Calculated properties

Formula & Method & E$_{v}$(film) - E$_{v}$(substrate) [eV] & E$_{c}$(film) - E$_{c}$(substrate) [eV] \\
\hline
aluminum nitride (11$\bar{2}$0)/AlGa$_{3}$N$_{4}$(010) [wurtzite (11-20)] & r2SCAN+rVV10 with HSE06 band edges & -0.638 & 1.27 \\
yttrium iodide (0001)/silver thioarsenate (010) & r2SCAN+rVV10 with HSE06 band edges & -0.678 & 1.11 \\